Computed values

When the (101) TaW6 surface (I4/mmm) (9.4-Å-thick slab) is calculated with EAM (force field), the specific surface energy is 2.9 J/m2.
When the (010) LaY2Ni4Zn2 surface (C2/m) (8.2-Å-thick slab) is calculated with GGA-PBEsol, the specific surface energy is 1.5 J/m2.
When the (100) surface of Mn2Fe5Co (I4mm) (7.9 Å film) is calculated with GGA-PBEsol, the specific surface energy is 3.0 J/m2.
When the (001) GdNbO4 surface (P2/c) (10.6-Å-thick slab) is calculated with MACE-MPA-0+D3(BJ) (machine-learned potential) (remark: doubtful), the specific surface energy is 1.2 J/m2.
We ran r²SCAN+SOC on the (100) SrPdAuSn2 surface (P4/nmm) (7.0-Å-thick slab) (remark: doubtful: it includes the strain energy of another functional's geometry) and found that its specific surface energy is 0.8 J/m2.
We ran r2SCAN meta-GGA on the (110) RhNi4Al5 surface (P4/mmm) (4.1-Å-thick slab) and found that its specific surface energy is 1.9 J/m2.
We ran HSE06 hybrid DFT on the (110) surface of Cs2NaCrF6 (Fm-3m) (12.2 Å film) and found that its specific surface energy is 0.4 J/m2.
When the (11-20) La2NiCuGe2 surface (P-6m2) (4.2-Å-thick slab) is calculated with DFT-LDA (remark: doubtful: it includes the strain energy of another functional's geometry), the specific surface energy is 1.4 J/m2.
We ran WC on the (110) Ti2TaIr surface (P4/mmm) (8.7-Å-thick slab) (remark: doubtful: it includes the strain energy of another functional's geometry) and found that its specific surface energy is 2.3 J/m2.
We ran rMS-RPBEl on the (10-10) surface of HfMo2N3 (P6322) (13.0 Å film) (remark: doubtful: it includes the strain energy of another functional's geometry) and found that its specific surface energy is 2.3 J/m2.
When the (010) CoNi3Si4 surface (Pmc21) (11.3-Å-thick slab) is calculated with r2SCAN meta-GGA, the specific surface energy is 2.9 J/m2.
When the (11-20) surface of Ga4N3P (R3m) (6.7 Å film) is calculated with r²SCAN+SOC (remark: doubtful: it includes the strain energy of another functional's geometry), the specific surface energy is 1.0 J/m2.